Calculated properties

formula  space group  theory  remark  energy of formation [eV per atom]  expt.
AgCd₂GaSe₄  I4̄2m  PET-OMat-S+D3(BJ) (machine-learned potential)  -  -0.47  -
ordered Sr₃As₀.₅P₁.₅  Cm  DFT-PBEsol  -  -1.07  -
Ti₃MoRu₂  Cmmm  revTPSS  doubtful: it includes the strain energy of another functional's geometry  -0.52  -
Cu6InSn  P-6m2  GAM  -  -0.08  -
CrPd₂Ni₃P₃  Amm2  DFT-HSE06  -  -0.58  -
LaFeCoP2  I-4m2  DFT-HSE06  -  -0.74  -
Ra3Sr2CaSe3Te3  Cm  DFT-r2SCAN  -  -2.11  -
MgNi₂Ga  P4/mmm  DFT-PBEsol  -  -0.32  -
CaIn₂O₄  Fd3̄m  DFT (LDA)  doubtful: it includes the strain energy of another functional's geometry  -2.30  -
Ba₂LuVO₆  Fm3̄m  vdW-DF-C09  doubtful: it includes the strain energy of another functional's geometry  -3.31  -
HfPdCuSi₂  I4̄m2  PET-OMat-S (machine-learned potential)  -  -0.58  -
Mn₂AlPb  I4mm  DFT (LDA)  -  0.13  -
CdN₆  C2  DFT (LDA)  doubtful: it includes the strain energy of another functional's geometry  0.23  CdN6 (Pbca): formation enthalpy 108 kcal/mol (298 K)
TaWCo6  P4/mmm  DFT-PBEsol  -  -0.20  -
Sr₂IrGaN  P4/mmm  optPBE-vdW  -  -0.58  -
LaPd₄Cu  Cmmm  PET-OMat-S (machine-learned potential)  -  -0.59  -
Zn₂ScIn₃O₈  R3̄m  DFT-r2SCAN  -  -2.10  -
MgGa₂  R3̄m  DFT-r2SCAN  -  0.01  MgGa2 (phase not stated): formation enthalpy -27.72 kJ/mol (derived from measured fusion and liquid mixing enthalpies, fusion and mixing calorimetry)
ZrTi₂S₂Se₄  C2  r²SCAN+rVV10  -  -1.48  -
MnV₂S₄  P1̄  DFT-HSE06  not the ground state; doubtful: it includes the strain energy of another functional's geometry  -1.09  -
LaLuV₂O₈  I4̄m2  DFT-r2SCAN  -  -3.24  -
Na₂S  P4₂/mnm  r²SCAN+rVV10  doubtful: it includes the strain energy of another functional's geometry  -1.19  Na2S (cubic, Fm-3m): formation enthalpy -372 kJ/mol (298 K)
MgLaCo2P2  P-3m1  DFT-HSE06  -  -0.64  -
KRbTe  F-43m  DFT-PBEsol  -  -0.99  -
GaS  R3m  HSE06+D3(BJ)  doubtful: it includes the strain energy of another functional's geometry  -0.83  GaS (P63/mmc): formation enthalpy -209.2 kJ/mol (298 K)
Cd₂OTe  I4̄2d  r²SCAN+D3(BJ)  -  -0.78  -
ZnIn2HfO6  R3  DFT (LDA)  doubtful: it includes the strain energy of another functional's geometry  -2.36  -
Mg₂Cd₂ZnSe₅  Imm2  PET-MAD-S 1.6 (machine-learned potential)  -  -1.06  -
ordered GaSb₀.₂As₀.₈  I4̄  DFT (LDA)  -  -0.28  -
Ba2OS  R-3m  DFT-PBEsol  -  -2.27  -
TaNb₂Au₃  P4/mmm  DFT-r2SCAN  -  -0.11  -
AlGa₃S₂Se₄  Cm  MACE-MPA-0 (machine-learned potential)  -  -0.68  -